Task: estimate the LDA result for Sc2Co2RhSn2 (space group Cm, no. 8) (remark: doubtful: it includes the strain energy of another functional's geometry).
Answer: energy of mixing from Sc2Rh3Sn2 and Sc2Co3Sn2 in the R3m structure 7.109 meV/atom